Simulation summary

crystal, space group, functional, remark, formation energy referenced to the I-42m phases of BaSrHf2O6 and BaSrZr2O6 [meV atom⁻¹]
BaSrHfZrO6, I-4, MACE-MPA-0+D3(BJ) (machine-learned potential), doubtful: the cell and its end members may not have kept one structure, 0.881